Compound & System & Method & Remark & Result \\
\hline
SiO$_2$/4H-SiC (polar faces) & Si atom (bonded to 3 O at 1.64 to 1.67 Å and 1 Si at 2.63 Å; 1.3 Å from the defect's centre; 3.6 Å into the amorphous SiO2 from the interface at the C face (000-1) of 4H-SiC) at an O vacancy (charge 0; 2.5 Å into the amorphous SiO2 from the interface at the C face (000-1) of 4H-SiC) in a stack & PBEsol ΔSCF on HSE06 geometries & atoms' shifts narrowly missed their lab check; one small model of the interface; the frozen core made Si's shifts 12% too large in test molecules & Si 2p CLS vs. the same atom with the defect absent -0.81 eV; Si 2p core-level shift in the initial-state approximation, with respect to the same atom in the absence of the defect 0.00 eV; core-hole screening contribution to the Si 2p shift with respect to the same atom in the absence of the defect -0.81 eV \\
SiO2 on Si(001) & Si atom (bonded to 4 Si at 2.34 to 2.36 Å; 3.0 Å from the defect's centre; 6.5 Å into the Si from the interface) at interstitial H (charge +1; 7.0 Å into the Si from the interface) in a stack & PBEsol ΔSCF on HSE06 geometries & atoms' shifts narrowly missed their lab check; one small model of the interface; the frozen core made Si's shifts 12% too large in test molecules & Si 2p core-level shift relative to the mean binding energy inside defect-free Si 0.37 eV; initial-state contribution to the Si 2p core-level shift relative to the mean line position inside the defect-free Si 0.37 eV; final-state shift ΔE$_{FS}$(Si 2p) from the mean line inside defect-free Si 0.00 eV \\
m-HfO$_2$(001) on a-SiO$_2$ & Si atom (bonded to 4 O at 1.59 to 1.81 Å; 3.5 Å from the defect's centre; 1.8 Å into the amorphous SiO2 from the interface) at an O vacancy with added 2 H (charge +4; 0.5 Å into the amorphous SiO2 from the interface) in a stack & HSE06 ΔSCF & atoms' shifts narrowly missed their lab check; one small model of the interface; atoms move off their sites; the passivant doesn't stay bonded at the defect; the frozen core made Si's shifts 12% too large in test molecules & ΔE$_B$(Si 2p) referenced to the average line position inside the a-SiO$_2$ layer without the defect 1.73 eV \\